Calculated properties

- zirconium palladium nitride (Zr2PdN) [R-3m, no. 166]: r2SCAN ΔE_f -1.16 eV atom⁻¹